{"formula": "LaPu2N4", "sg": "Cmc21", "xc": "DFT (r2SCAN)", "per-atom electron population of the occupied La(5d) states": 1.4, "mean energy of the filled lanthanum 5d states measured from the valence band edge [eV]": -2.74, "per-atom electron population of the occupied La(4f) states": 0.2, "mean energy of the filled lanthanum 4f states measured from the valence band edge [eV]": -2.18, "per-atom electron population of the occupied Pu(6d) states": 1.6, "mean energy of the filled plutonium 6d states measured from the valence band edge [eV]": -3.05}
{"formula": "Ca3YMn3O3(BO3)4", "sg": "Pm", "xc": "r²SCAN+U", "per-atom electron population of the occupied O(2p) states": 5.1, "mean energy of the filled oxygen 2p states measured from the valence band edge [eV]": -3.88}
{"formula": "SrGaSn2", "sg": "C2/c", "xc": "DFT (r2SCAN)", "per-atom electron population of the occupied Sn(5p) states": 2.8, "EF-referenced center of mass of the occupied Sn 5p partial DOS [eV]": -2.48}
{"formula": "RbP11", "sg": "P21/m", "xc": "r²SCAN+rVV10", "per-atom electron population of the occupied Rb(4p) states": 6.0, "mean energy of the filled rubidium 4p states measured from the valence band edge [eV]": -11.26, "per-atom electron population of the occupied P(3p) states": 3.4, "mean energy of the filled phosphorus 3p states measured from the valence band edge [eV]": -3.91}
{"formula": "YNiRuGe2", "sg": "I-4m2", "xc": "DFT (r2SCAN)", "per-atom electron population of the occupied Ge(4s) states": 1.3, "EF-referenced center of mass of the occupied Ge 4s partial DOS [eV]": -9.65, "per-atom electron population of the occupied Ge(4p) states": 2.9, "EF-referenced center of mass of the occupied Ge 4p partial DOS [eV]": -3.85}
{"formula": "Sr2MnZn3Ge4", "sg": "P-4m2", "xc": "DFT (r2SCAN)", "per-atom electron population of the occupied Ge(4p) states": 3.8, "EF-referenced center of mass of the occupied Ge 4p partial DOS [eV]": -2.87}
{"formula": "BaCaAu5Si2", "sg": "P4/mmm", "xc": "DFT (r2SCAN)", "per-atom electron population of the occupied Ba(5p) states": 6.0, "EF-referenced center of mass of the occupied Ba 5p partial DOS [eV]": -14.39, "per-atom electron population of the occupied Au(5d) states": 9.7, "EF-referenced center of mass of the occupied Au 5d partial DOS [eV]": -4.97, "per-atom electron population of the occupied Si(3p) states": 3.5, "EF-referenced center of mass of the occupied Si 3p partial DOS [eV]": -3.61}
{"formula": "Al2(CN2)3", "sg": "R-3c", "xc": "DFT (r2SCAN)", "per-atom electron population of the occupied Al(3p) states": 1.0, "mean energy of the filled aluminum 3p states measured from the valence band edge [eV]": -5.72, "per-atom electron population of the occupied C(2p) states": 1.9, "mean energy of the filled carbon 2p states measured from the valence band edge [eV]": -5.00, "per-atom electron population of the occupied N(2p) states": 4.0, "mean energy of the filled nitrogen 2p states measured from the valence band edge [eV]": -3.80}